Calculations on Cu1 Li2 O8 W2 [P-1] (at 600 K) with r2SCAN yield a median phonon MFP for thermal transport of 13 nm, a thermal-conductivity-weighted median phonon group velocity of 2.6 km s⁻¹ and a thermal-conductivity-weighted median phonon lifetime of 4.1 ps.